Simulation summary

crystal	space group	theory	result
strontium nickelate	Pnma	r²SCAN+rVV10	density ρ 5.45 g/cm³; energy relative to the most stable decomposition products -79 meV atom⁻¹; atomization energy per atom 5.07 eV per atom
Nd3Y3Mg23	R3m	r²SCAN	density ρ 2.85 g/cm³; energy relative to the most stable decomposition products 20 meV atom⁻¹; DOS at EF 0.62 per eV per atom
Sc3GeN3	P4/mmm	r²SCAN	density ρ 4.59 g/cm³; energy relative to the most stable decomposition products 256 meV atom⁻¹; atomization energy per atom 5.94 eV per atom; DOS at EF 0.10 per eV per atom
Ti2TaRe5N12	Amm2	r²SCAN	density ρ 10.60 g/cm³; energy relative to the most stable decomposition products -34 meV atom⁻¹; atomization energy per atom 6.28 eV per atom; DOS at EF 0.02 per eV per atom